Computed values

Formula; Space group; Theory; E_f [eV atom⁻¹]
ReGa31Sb24As8; Cm, no. 8; r2SCAN+rVV10; -0.2
GaSbO4; Cmmm; PBEsol; -1.7
NiP; Cmc21, no. 36; r2SCAN; -0.4
In3SnO6; R-3, no. 148; r2SCAN; -1.7
CuSbS3; Pnma; r2SCAN+rVV10; -0.2
Ge5Te4Se; I4/mmm, no. 139; r2SCAN+rVV10; 0.0
Fe7Al; P4/mmm, no. 123; r2SCAN; -0.1
CaMg7Cd24Te32; Fmm2, no. 42; HSEsol; -0.7